First-principles data

N12-SX gives the BaSrSi(110) surface [F-43m] (13.6 Å thick film) a theoretical minimum vertical band gap of 0.524 eV.

rev-vdW-DF2 predicts that a two-dimensional crystal of WMoS2Te2 [Pm] (thickness 1 layer) has a theoretical bandgap energy of 1.17 eV.

optB88-vdW gives the Cs2Tl3Cl5(010) surface [C2/m] (6.8 Å thick film) (remark: doubtful: it includes the strain energy of another functional's geometry) a γ_surf of 0.29 J/m^2.

HISS gives a (100)-cut slab of Na3H2I (thickness ≈ 9 Å, indices referred to the ordered cell, K substituted for the outermost Na) an E_vac − E_VBM of 4.91 eV.

DFT (PBEsol) gives a neutral Cu vacancy in NiAgCu2 [P4/mmm] (32 atoms/cell) an average DOS within approximately ±0.4 eV of the Fermi level of 0.800 states/eV per atom.

PET-OMat-S (machine-learned potential) predicts that Hf3Zr2MnGaSb2 [Amm2] has a volume of 21.3 Å3/atom.

HSE06 hybrid DFT gives the VSn2(0001) surface [P6_222] (4.9 Å thick film) an electron work function of 4.20 eV.

r2SCAN meta-GGA predicts that Pb substituting for Ga (site 2 of 2) in Ga3Al4BN8 [Cm] (1 in 12) has a substitution energy E_sub of 5.42 eV.